Calculated properties

[r²SCAN] vacant Si site near the boundary between SiO2 and a Si(111) substrate, 4.7 Å into the Si from interface 2, at a site bonded to 4 Si (remark: one site in one model; the same calculation in HSE06 missed its lab check): effective electron correlation energy, U_eff, of the defect in charge state 0 = 0.85 eV, effective electron correlation energy, U_eff, of the defect in charge state -1 = 0.49 eV